DFT results

According to r2SCAN+D4, a neutral indium vacancy (site 2 of 4) in ordered In0.625Al0.375N (space group Pm) (cell size N_atoms = 32) has a total magnetic moment per cell of 3 μB and a maximum atom-resolved spin moment of 0.628 μB. At the DFT-PBEsol level, O substituting for N (site 3 of 6) in Ta3Nb4CN6 (space group I4mm) (3.33% O) shows a DOS near EF (about ±0.4 eV) of 0.386 states/eV per atom. At the DFT-HSE06 level, the neutral lithium interstitial in ordered Ge0.25Si0.75 (space group P31m) (supercell size: 72 atoms, chemical potential limit: Si-rich) (remark: doubtful: it includes the strain energy of another functional's geometry) shows a formation energy of 0.49 eV. At the DFT-r2SCAN level, a substitutional aluminum impurity at the silicon site (site 3 of 5) in ordered Sn0.1875Si0.3125Ge0.5 (space group Pm) (substitution level 1/10) shows a unit-cell parameter a of 7.065 angstrom, a lattice parameter b of 4.065 angstrom, a unit-cell parameter c of 13.60 angstrom, an average distance from the dopant site to its 4 nearest neighbors of 2.474 angstrom and a ΔV/V (per-atom volumes) of 0.444 %. At the r2SCAN+rVV10 level, a 2D slab of Fe2Ga2S5 (space group P-3m1) (1L) (remark: not the ground state) shows an average nearest-neighbor distance of 2.321 angstrom, a thickness d from the bottommost to the topmost atom of 11.88 angstrom and a unit-cell parameter a of 3.621 angstrom. According to r2SCAN+D4, K2MgH3F (space group Immm) has a calculated Eg of 4.14 eV. According to GW (G0W0 from r2SCAN), ZnGa2O4 spinel has a calculated max. energy gap near EF of 4.650 eV and a calculated energy separation between the highest filled and lowest empty states of 4.650 eV. At the DFT-r2SCAN level, a (0 1 0)-oriented surface of bowieite (Rh2S3) (d_slab = 8.9 Å) shows a work function of 5.61 eV.